Computed values

[r2SCAN+rVV10//rev-vdW-DF2] the reaction BH2I* → BHI* + H* on Mo(111) (remark: the same calculation in rev-vdW-DF2 missed its lab check; the path may rise further; only an estimate, as no saddle converged; a reactant or product has no intact minimum; further bonds break past the saddle): activation barrier from the adsorbed reactant = 0.03 eV